DFT results

Task: estimate the r²SCAN+rVV10 result for Cs₄InCl₅ (I4).
Answer: mean Bader charge on cesium atoms 0.85 e, mean Bader charge on indium atoms 0.72 e and mean Bader charge on chlorine atoms -0.83 e

Q: What does DFT (r2SCAN) give for NaCeClF₄ (C2/m)?
A: The occupation n_2p per F atom is 5.5 and the centroid of the occupied F 2p PDOS (E_VBM = 0) is -3.23 eV.

Task: estimate the DFT (r2SCAN) result for Li₃PbF₇ (Cm).
Answer: calculated direct gap E_g,dir with spin-orbit coupling included 3.71 eV

Q: What does DFT (r2SCAN) give for SrRuSi (P4/nmm)?
A: The bulk modulus B_0 is 33 GPa.

Task: estimate the r²SCAN+rVV10 result for LiAgIn₂Se₄ (I-4).
Answer: electron band mass 0.17 m₀

Task: estimate the DFT (r2SCAN) result for Ba2AuGa4Ge3 (P-4m2).
Answer: V_zz at the Ba nucleus -2.80 ×10²¹ V/m², Ba-site field-gradient asymmetry parameter 0.50, abs(C_Q) for Ba 16.0 MHz and highest NQR transition frequency for Ba 8.31 MHz

Task: estimate the DFT (r2SCAN) result for CaIrZn₃ (P4/nmm).
Answer: unscreened Drude plasma energy 4.02 eV, lowest plasmon energy 12.63 eV, localized surface plasmon resonance quality factor −ε_1/ε_2 at 633 nm 0.22, solar absorptivity of the opaque material 45 %, visible light transmission (VLT) through a 10 nm film 22 % and spectral width of the hyperbolic regime 0.00 eV

Q: What does DFT (r2SCAN) give for Er₆Ni₂Ga (Immm)?
A: The occupation n_5d per Er atom is 2.1, the occupied Er 5d band center relative to the Fermi level is -1.68 eV, the occupation n_3d per Ni atom is 8.8, the occupied Ni 3d band center relative to the Fermi level is -2.19 eV, the occupation n_4s per Ga atom is 1.2 and the occupied Ga 4s band center relative to the Fermi level is -6.35 eV.

Task: estimate the r²SCAN+U result for Mn₂Ge₂O₇ (C2/m).
Answer: ΔH_f -1.88 eV/atom

Task: estimate the DFT (r2SCAN) result for Pr₃Os₄Ge₁₃ (Pm-3n).
Answer: Pr 5d partial density of states at the Fermi level per eV per Pr atom 0.36, Os 5d partial density of states at the Fermi level per eV per Os atom 0.66, Ge 4s partial density of states at the Fermi level per eV per Ge atom 0.035 and Ge 4p partial density of states at the Fermi level per eV per Ge atom 0.30

Q: What does DFT (r2SCAN) give for PuRu₃B₂ (P6/mmm)?
A: The spectral width of the hyperbolic regime is 0.00 eV and the mean imaginary dielectric constant ε₂ due to interband transitions at wavelengths of 800 to 2500 nm is 39.

Task: estimate the DFT (r2SCAN) result for HfGa₂ (I4₁/amd).
Answer: occupation n_5d per Hf atom 3.3, occupied Hf 5d band center relative to the Fermi level -2.70 eV, occupation n_4s per Ga atom 1.0, occupied Ga 4s band center relative to the Fermi level -6.88 eV, occupation n_4p per Ga atom 2.1 and occupied Ga 4p band center relative to the Fermi level -3.83 eV

Q: What does r²SCAN+U give for FeV3O8 (P-1)?
A: The E_hull is 18 meV/atom and the ρ is 4.05 g cm⁻³.

Q: What does DFT (r2SCAN) give for RbRa₂BiO₅ (Immm)?
A: The E_hull is 0.0 meV/atom, the cohesive energy per atom is 4.20 eV/atom, the ρ is 7.59 g cm⁻³ and the E_form (SOC) is -1.908 eV/atom.

Task: estimate the hybrid DFT (HSE06) result for CuHg2BS4 (I-4).
Answer: calculated energy gap 1.25 eV

Q: What does DFT (r2SCAN) give for Ac(CN₂)Br (P2₁/m)?
A: The E_hull is 0.0 meV/atom, the cohesive energy per atom is 5.78 eV/atom, the ρ is 6.25 g cm⁻³ and the E_form (SOC) is -1.368 eV/atom.